Calculated properties

With r²SCAN, we obtain for the complex formed by a magnesium-on-silicon substitution and an oxygen-on-nitrogen substitution in beta-silicon nitride (remark: the host may rearrange around Mg_Si–O_N(-3)) a metastable (-2/-3) defect level above the top of the valence band of 4.36 eV. With HSE06, we obtain for Zr on Si's site next to a vacancy of Si in alpha-quartz SiO2 (P3221) (remark: Zr_Si–v_Si(-4) can rearrange into a lower defect; Zr_Si–v_Si(-4) has rearranged away from the named sites; Zr_Si–v_Si(-4) may not be converged; Zr_Si–v_Si can rearrange into a lower defect; shallow levels aren't counted) a lowest stable net charge of -4 e. Calculations on the complex formed by a boron-on-germanium substitution and the fluorine interstitial in zinc-blende Si₀.₅Ge₀.₅ (chemically ordered alloy) with HSE06 (remark: B_Ge–F_i can rearrange into a lower defect) yield a metastable (-1/-2) defect level above the top of the valence band of 0.55 eV and a metastable (-1/-2) defect level below the bottom of the conduction band of 0.54 eV. With r²SCAN, we obtain for the (10-1) surface of Ca3Si2O7 (P21/c) (ending in O over O, Ca and SiO, from the bulk band edges) an electron affinity (EA) of 1.70 eV. With r2SCAN+rVV10 with HSE06 band edges, we obtain for an indium-on-cadmium substitution in Cd₂Te₃Zn (Cc) (site at 0.0 0.25 0.5, multiplicity 4, Wyckoff letter a) (remark: further charges may be stable) an unpaired-spin count for q = +1 of 0.00 and an unpaired-spin count for q = 0 of 1. Calculations on the potassium self-interstitial in BeK₄P₂ (R3̄m) with HSE06 yield a (+1/0) defect level above the top of the valence band of 1.81 eV and a (+1/0) defect level below the bottom of the conduction band of 0.08 eV. With r2SCAN with HSE06 band edges, we obtain for C on P's site in MgHgSi2P4 (I-4) (remark: further charges may be stable) a (+1/-1) defect level above the top of the valence band of 0.48 eV and a (+1/-1) defect level below the bottom of the conduction band of 1.72 eV. Calculations on a (1̄11)-oriented surface of B₂O₁₆PtS₄ (P1̄) (O (out of BO) termination above O, B (out of BO) and 4 O) with r2SCAN+rVV10 yield a perpendicular relaxation of the outermost oxygen atoms away from the slab's central plane of -0.54 Å.